DFT results

| formula | symmetry | case | functional | remark | effective mass of electrons [mₑ] |
|---|---|---|---|---|---|
| InBAl<sub>2</sub>As<sub>4</sub> | No. 6 | -2.4% uniaxial strain along [100], other dimensions held | DFT-PBEsol | doubtful | 0.38 |
| antifluorite K<sub>2</sub>Se | - | - | DFT-PBEsol | - | 0.32 |